Task: estimate the DFT (r2SCAN) result for orthorhombic TaVCr [Imma, orthorhombic].
Answer: volume 14.3 Å³/atom

Task: estimate the DFT (r2SCAN) result for orthorhombic TiCu₂Zn₄ [Cmmm, orthorhombic].
Answer: formation energy -0.09 eV/atom

Task: estimate the r2SCAN+U+rVV10 result for rhombohedral SnV₃Br₈ [R3̄m, rhombohedral].
Answer: mean Bader basin volume (Sn) 21.8 Å³, mean Bader basin volume (V) 12.7 Å³ and mean Bader basin volume (Br) 34.3 Å³

Task: estimate the DFT (r2SCAN) result for orthorhombic MgCoGa₃ [Pnma, orthorhombic].
Answer: colour CIELAB (L*) 80, colour CIELAB (a*) -2, colour CIELAB (b*) -1 and colour CIELAB (C*) 2

Task: estimate the hybrid DFT (HSE06) result for rhombohedral KZn₄AsP₂ [R3̄m, rhombohedral].
Answer: calculated least direct gap 1.36 eV and calculated band gap with spin-orbit coupling 1.13 eV

Q: What does r2SCAN+rVV10 give for rhombohedral NaLi₂AsBr₆ [R3, rhombohedral]?
A: The volume is 25.5 Å³/atom.

Task: estimate the DFT (r2SCAN) result for orthorhombic La₃ON₂ [Immm, orthorhombic].
Answer: mean Bader charge (La) 1.72 e, mean Bader charge (O) -1.46 e and mean Bader charge (N) -1.85 e

Q: What does DFT (r2SCAN) give for orthorhombic RhPdZn₆ [Fmmm, orthorhombic]?
A: The mean Bader charge (Rh) is -0.65 e, the mean Bader charge (Pd) is -0.56 e and the mean Bader charge (Zn) is 0.20 e.

Q: What does DFT (r2SCAN) give for orthorhombic Sr₂GaGe [Amm2, orthorhombic]?
A: The plasma frequency is 2.19 eV, the rms Fermi velocity is 4.02 ×10⁵ m/s, the resistivity times mean free path is 42.5 ×10⁻¹⁶ Ω m², the lowest plasma frequency is 0.88 eV, the highest plasma frequency is 3.33 eV and the resistivity times mean free path along best axis is 18.8 ×10⁻¹⁶ Ω m².

Q: What does r2SCAN+rVV10 give for triclinic C₂₀H₁₅N₃O [P1̄, triclinic]?
A: The electron density of states mass is 5.8 m_e, the effective density of conduction states at 300 K is 3.5e+20 per cm³, the distance to the next conduction band is 0.01 eV, the hole mass is 26 m_e, the hole density of states mass is 12 m_e and the effective density of valence states at 300 K is 1e+21 per cm³.

Q: What does DFT (r2SCAN) give for orthorhombic Hf₂Fe₃Si₄ [Cmce, orthorhombic]?
A: The field gradient Vzz (Hf) is 17.1 ×10²¹ V/m², the field gradient's asymmetry (Hf) is 0.77, the quadrupole coupling size (Hf) is 1390 MHz and the highest NQR line (Hf) is 279 MHz.

Task: estimate the DFT (r2SCAN) result for tetragonal Ni₂CoGe [I4/mmm, tetragonal].
Answer: states at the Fermi level per eV per atom of its element (Ni 3d) 0.63, states at the Fermi level per eV per atom of its element (Co 3d) 1.28, states at the Fermi level per eV per atom of its element (Ge 4s) 0.041 and states at the Fermi level per eV per atom of its element (Ge 4p) 0.18

Q: What does DFT (r2SCAN) give for orthorhombic Ba₃Sr₂Mg₃ [Immm, orthorhombic]?
A: The log moment slope with log volume is 0.44 and the hydrostatic bulk modulus is 14.5 GPa.

Task: estimate the DFT (r2SCAN) result for rhombohedral LiPmS₂ [R3̄m, rhombohedral] (remark: 4f levels left out).
Answer: calculated least direct gap 3.00 eV

Q: What does r2SCAN+SOC give for wurtzite-stannite Cu₂HgSiS₄?
A: The r2SCAN gap with the coupling is 0.73 eV.

Task: estimate the r2SCAN+rVV10 result for Rb2AmBr6 [C2/m].
Answer: sizes of spin moments (with spin-orbit coupling, Am) 5.11 μB and net spin moment (with spin-orbit coupling) 4.89 μB per formula unit